| Formula | System | Functional | Shortest Ca–P bond length, q = +1 [Å] | Ca displacement from the ideal lattice site, charge state +1 [Å] | Shortest Ca–P bond length, q = -1 [Å] | Ca displacement from the ideal lattice site, charge state -1 [Å] |
|---|---|---|---|---|---|---|
| B3 AlP | calcium replacing aluminum | DFT-HSE06 | 2.76 | 0.92 | 2.61 | 0.10 |